DFT results

Q: What does r²SCAN give for hexagonal Ca-Cd-Pb compound CaCdPb [No. 189] (r2SCAN-optimized geometry)?
A: The product ρλ of resistivity and mean free path (constant mean free path, along a) is 54.5 ×10⁻¹⁶ Ω m², the product ρλ of resistivity and mean free path (constant mean free path, along c) is 68.8 ×10⁻¹⁶ Ω m² and the product ρλ of resistivity and mean free path (constant mean free path, from the conductivity's mean over directions) is 58.5 ×10⁻¹⁶ Ω m².

Q: What does LAK give for cubic lithium nickel silicide LiNi<sub>2</sub>Si [No. 225] (r2SCAN-optimized geometry)?
A: The product ρλ of resistivity and mean free path (constant mean free path) is 6.38 ×10⁻¹⁶ Ω m².

Q: What does r²SCAN give for Hf2S [P63/mmc] (r2SCAN structure)?
A: The product ρλ of resistivity and mean free path (constant mean free path, along a) is 23.9 ×10⁻¹⁶ Ω m², the product ρλ of resistivity and mean free path (constant mean free path, along c) is 26.5 ×10⁻¹⁶ Ω m² and the product ρλ of resistivity and mean free path (constant mean free path, from the conductivity's mean over directions) is 24.7 ×10⁻¹⁶ Ω m².

Q: What does HSE give for monoclinic NaGe<sub>6</sub>As<sub>6</sub> [No. 12] (crystal structure from r²SCAN, cell edges b, c, a in order of increasing length)?
A: The product ρλ of resistivity and mean free path (constant mean free path, from the conductivity's mean over directions) is 36.7 ×10⁻¹⁶ Ω m².

Task: estimate the r²SCAN+SOC result for orthorhombic scandium germanide ScGe [No. 63] (remark: not checked against measurements).
Answer: product ρλ of resistivity and mean free path (constant mean free path, along a) 50.4 ×10⁻¹⁶ Ω m², product ρλ of resistivity and mean free path (constant mean free path, along b) 29.5 ×10⁻¹⁶ Ω m², product ρλ of resistivity and mean free path (constant mean free path, along c) 7.41 ×10⁻¹⁶ Ω m² and product ρλ of resistivity and mean free path (constant mean free path, averaged over directions) 15.9 ×10⁻¹⁶ Ω m²

Q: What does r²SCAN give for cubic Os-Al compound OsAl [No. 221] (r2SCAN-optimized geometry)?
A: The product ρλ of resistivity and mean free path (constant mean free path) is 5.58 ×10⁻¹⁶ Ω m².

Q: What does r²SCAN give for orthorhombic yttrium palladium silicide YPdSi [No. 59] (r2SCAN cell and atomic positions, with b > c > a)?
A: The product ρλ of resistivity and mean free path (constant mean free path, along a) is 17.4 ×10⁻¹⁶ Ω m², the product ρλ of resistivity and mean free path (constant mean free path, along b) is 27.8 ×10⁻¹⁶ Ω m², the product ρλ of resistivity and mean free path (constant mean free path, along c) is 42.9 ×10⁻¹⁶ Ω m² and the product ρλ of resistivity and mean free path (constant mean free path, from the conductivity's mean over directions) is 25.7 ×10⁻¹⁶ Ω m².

Q: What does LAK give for Ca3Au [Pnma] (r2SCAN structure, axes c < a < b)?
A: The product ρλ of resistivity and mean free path (constant mean free path, along a) is 24.9 ×10⁻¹⁶ Ω m², the product ρλ of resistivity and mean free path (constant mean free path, along b) is 18.1 ×10⁻¹⁶ Ω m², the product ρλ of resistivity and mean free path (constant mean free path, along c) is 22.5 ×10⁻¹⁶ Ω m² and the product ρλ of resistivity and mean free path (constant mean free path, from the conductivity's mean over directions) is 21.5 ×10⁻¹⁶ Ω m².

Q: What does r²SCAN+SOC give for hexagonal Li-Au-Sn compound LiAuSn [No. 194] (r2SCAN-optimized geometry)?
A: The product ρλ of resistivity and mean free path (constant mean free path, along a) is 15.8 ×10⁻¹⁶ Ω m², the product ρλ of resistivity and mean free path (constant mean free path, along c) is 11.4 ×10⁻¹⁶ Ω m² and the product ρλ of resistivity and mean free path (constant mean free path, from the conductivity's mean over directions) is 14.0 ×10⁻¹⁶ Ω m².

Task: estimate the HSE result for CsRu2As2 [I4/mmm] (r2SCAN structure).
Answer: product ρλ of resistivity and mean free path (constant mean free path, along a) 17.1 ×10⁻¹⁶ Ω m², product ρλ of resistivity and mean free path (constant mean free path, along c) 70.8 ×10⁻¹⁶ Ω m² and product ρλ of resistivity and mean free path (constant mean free path, from the conductivity's mean over directions) 22.9 ×10⁻¹⁶ Ω m²

Q: What does r²SCAN give for full-Heusler ScNi<sub>2</sub>Sn (r2SCAN-optimized geometry)?
A: The product ρλ of resistivity and mean free path (constant mean free path) is 13.0 ×10⁻¹⁶ Ω m².

Task: estimate the r²SCAN result for Ni2Zn3Ge [Fd-3m] (r2SCAN structure).
Answer: product ρλ of resistivity and mean free path (constant mean free path) 13.2 ×10⁻¹⁶ Ω m²

Q: What does HSE give for Chevrel-phase AgMo<sub>6</sub>S<sub>8</sub> (r2SCAN-optimized geometry)?
A: The product ρλ of resistivity and mean free path (constant mean free path, along a) is 37.3 ×10⁻¹⁶ Ω m², the product ρλ of resistivity and mean free path (constant mean free path, along c) is 35.4 ×10⁻¹⁶ Ω m² and the product ρλ of resistivity and mean free path (constant mean free path, from the conductivity's mean over directions) is 36.7 ×10⁻¹⁶ Ω m².

Q: What does GGA-PBEsol give for hexagonal zirconium silver antimonide Zr<sub>5</sub>AgSb<sub>3</sub> [No. 193] (r2SCAN-optimized geometry)?
A: The product ρλ of resistivity and mean free path (constant mean free path, along a) is 38.6 ×10⁻¹⁶ Ω m², the product ρλ of resistivity and mean free path (constant mean free path, along c) is 14.5 ×10⁻¹⁶ Ω m² and the product ρλ of resistivity and mean free path (constant mean free path, from the conductivity's mean over directions) is 24.8 ×10⁻¹⁶ Ω m².

Q: What does r²SCAN+SOC give for Heusler LiIrGa<sub>2</sub> (remark: not checked against measurements)?
A: The product ρλ of resistivity and mean free path (constant mean free path) is 8.69 ×10⁻¹⁶ Ω m².

Task: estimate the HSE result for cubic Li-Tl compound Li<sub>3</sub>Tl [No. 225] (r2SCAN-optimized geometry).
Answer: product ρλ of resistivity and mean free path (constant mean free path) 10.3 ×10⁻¹⁶ Ω m²